Computed values

formula  space group  method  result
cubic cesium tantalate  -  HSE06 hybrid DFT  computed smallest direct gap 3.117 eV; hole mass (harmonic mean over directions) 0.595 m_e
SrPbCr2O8  I-4m2  HSE06 hybrid DFT  computed smallest direct gap 4.012 eV; shear modulus (Hill average) 18.67 GPa; Young's modulus (Hill average) 50.78 GPa; elastic constant C11 100.5 GPa; elastic constant C12 16.66 GPa; elastic constant C13 42.48 GPa
Tl2Cu2HfSe4  C2/m  PBEsol0  computed smallest direct gap 1.611 eV
CH3N3O2S  P-1  HSE06+D3  computed smallest direct gap 5.849 eV